r2SCAN+rVV10 gives Hf3ZrC2N2 [Pmm2] (remark: doubtful: it includes the strain energy of another functional's geometry) a formation energy of -1.69 eV per atom.

r2SCAN+D3(BJ) predicts that F5 N2 P1 [P1] (remark: doubtful) has a formation energy of -2.10 eV per atom.

hybrid DFT (HSE06) predicts that Ba2Zn4AlGaIn2 [Amm2] has a formation energy of -0.31 eV per atom.

rev-vdW-DF2 predicts that Ge2 Hf1 [Fddd] has a formation energy of -0.44 eV per atom.